Computed values

r2SCAN run on orthorhombic MgIrAl in Fdd2, orthorhombic finished: cell volume per atom = 14.8 Å3/atom
r2SCAN run on orthorhombic NaMoOF₂ in Imma, orthorhombic finished: cell volume per atom = 12.8 Å3/atom
r2SCAN run on cubic Li₃Gd₂NiSn₂ in Pn-3m, cubic finished: cell volume per atom = 18.7 Å3/atom
r2SCAN+U run on monoclinic Cd₂Mn₃O₈ in C2/m, monoclinic finished: specific capacity Q at full H insertion = 103 mAh/g, maximum strain on full H insertion = 9.0 %
r2SCAN run on rhombohedral Ba₂TaMoO₆ in R-3m, rhombohedral finished: site magnetic moment (max.) = 1.34 μ_B, Js = 0.00 T
PBE run on rhombohedral La₃Ir₇B₂ in R-3m, rhombohedral finished: formation energy per atom = -0.67 eV atom⁻¹
r2SCAN run on triclinic Rb₃NaPbO₄ in P-1, triclinic (remark: the crystal is unstable) finished: reaction energy for O₂ evolution = 3.22 eV per molecule
r2SCAN run on Nb2Ni3Si in P63/mmc finished: density = 8.35 g/cc, E_compound − E_competing phases = 6 meV atom⁻¹, energy of cohesion = 5.75 eV atom⁻¹, density of states at the Fermi energy = 0.59 per eV per atom
PBE run on NaSiH3 in R3m finished: formation energy per atom = -0.01 eV atom⁻¹
r2SCAN+U run on tetragonal titanium trifluoride (TiF₃) in I4₁/a, tetragonal finished: density = 2.31 g/cc, E_compound − E_competing phases = 23 meV atom⁻¹ [experiment: TiF3 (hexagonal, R-3c): density 2.98 g/cm³ (298 K)]
r2SCAN+rVV10 run on hexagonal CaCdSn in P-62m, hexagonal finished: formation energy per atom = -0.60 eV atom⁻¹
PBE run on rhombohedral Ba₂Au₃P₂I in R-3m, rhombohedral finished: cell volume per atom = 28.8 Å3/atom